crystal  space group  method  ρλ product along the least favorable axis [×10⁻¹⁶ Ω m²]
SrPd2Zn5  Immm  r²SCAN  14.8
monoclinic Ba2AgAl3  Cm  r²SCAN  56.7